With PBEsol on r2SCAN geometries, we obtain for one impact of a neutral 25 eV Ar atom on Si0.5Ge0.5(100)-(2×1), with one Cl on each dimer atom (incident along the normal, on a line that passes 0.53 Å from Cl 2.0 Å above the top and 1.22 Å from Ge at the top, slab at 0 K) (remark: not checked against measurements; one trajectory, not a mean) a net energy change of the relaxed slab plus any departed species at rest, relative to the pristine slab and the free projectile of 3.81 eV.
With RPBE on rescaled r2SCAN geometries, we obtain for a free-standing 0.37 nm thick (101) film of CuAl2 (copper dialuminide) in I4/mcm, No. 140 (slab of 6 atomic planes cleaved to leave Al 0.34 Å above the underlying Cu plane on each face, conduction along [1-1-1] at 300 K) (remark: not checked against measurements) a width-normalised Sharvin conductance GSh/W of 4.09 G₀/nm, a Sharvin conductance per unit area of 0.830 ×10¹⁵ S/m², a bulk-normalized ballistic conductance per area of 0.854 and a conductivity normalised by its bulk value at the same constant τ of 0.422.
Calculations on a Zn atom (bonded to 4 O; 3.81 Å from the defect) at an O vacancy holding one H (charge -1; as H on metal; the missing O was bonded to 3 In and 1 Zn; nearest metals Zn at 1.9 Å, In at 2.2 Å, In at 2.6 Å, In at 3.1 Å and Zn at 3.7 Å) in amorphous oxide with a metal composition of In:Ga:Zn = 1:1:2 with r2SCAN meta-GGA (remark: such values missed their lab check; a learned potential made the glass; metals trap two of the electrons, and in HSE06 such forms are almost never as stable as charge +1; includes a lasting rearrangement of the glass) yield a ⁶⁷Zn NQCC (C_Q) of -14.5 MHz and a quadrupolar asymmetry parameter ηQ of 0.71.
Calculations on S on P's site in zinc-blende GaP in F-43m (with the pure elements as reservoirs) with rev-vdW-DF2 with HSE06 band edges (remark: not checked against measurements) yield a defect formation energy with EF halfway between the VBM and CBM of -0.02 eV and a stable charge state q at midgap EF of 1 e.